Computed values

DFT-HSE06 gives the hydrogen-gold pair (H_i–Au_Si) in diamond cubic silicon (charge +1, spin 1/2, about C1 symmetry, nucleus: Si with 4 Si at 2.35 to 2.36 Å, 3.78 Å from the atom with the most spin) (remark: the isotropic part lacks core polarization) a Fermi-contact hyperfine coupling a for silicon-29 of -14.8 MHz and an A_dip(²⁹Si) (A∥ = A_iso + 2A_dip) of -4.30 MHz.

r2SCAN on HSE06 geometries gives Sb on N's site in β-Si3N4 (space group P63/m) (charge -1, spin 1/2, on the N site with 3 Si at a mean 1.74 Å, about Cs symmetry, nucleus: Si with 4 N at 1.73 to 1.74 Å, 4.59 Å from the atom with the most spin) (remark: this charge is never the stable one; the isotropic part lacks core polarization) a Fermi-contact hyperfine coupling a for silicon-29 of -61.6 MHz and an A_dip(²⁹Si) (A∥ = A_iso + 2A_dip) of -3.57 MHz.

DFT-HSE06 predicts that a substitutional chromium impurity at the silicon site (Cr_Si) in 4H-silicon carbide (4H polytype, charge -2, spin 2, on the quasi-cubic site of Si, about C3v symmetry, nucleus: Si with 4 C at 1.81 to 1.90 Å, 3.08 Å from the atom with the most spin, mean of 6 alike) (remark: the isotropic part lacks core polarization) has a Fermi-contact hyperfine coupling a for silicon-29 of -10.3 MHz and an A_dip(²⁹Si) (A∥ = A_iso + 2A_dip) of -0.43 MHz.

DFT-HSE06 predicts that the nitrogen-carbon pair (N_O–C_O) in quartz (silica) (space group P3221) (charge 0, spin 1/2, about C1 symmetry, nucleus: Si with 3 O at 1.61 to 1.63 Å and 1 N at 1.76 Å, 2.94 Å from the atom with the most spin) (remark: the isotropic part lacks core polarization) has a Fermi-contact hyperfine coupling a for silicon-29 of -8.26 MHz and an A_dip(²⁹Si) (A∥ = A_iso + 2A_dip) of -2.32 MHz.

PBEsol on HSE06 geometries gives Cu on Si's site in zinc-blende SiGe (space group F-43m) (an ordered alloy, charge -2, spin 1/2, about Cs symmetry, nucleus: Si with 4 Ge at 2.40 to 2.41 Å, 6.12 Å from the atom with the most spin, mean of 2 alike) (remark: the isotropic part lacks core polarization) a Fermi-contact hyperfine coupling a for silicon-29 of -8.21 MHz and an A_dip(²⁹Si) (A∥ = A_iso + 2A_dip) of -1.62 MHz.